Calculated properties

formula, symmetry, theory, formation energy from the elements [eV atom⁻¹]
ordered Cs₂S₀.₅Te₀.₅, R3̄m, HSE, -1.10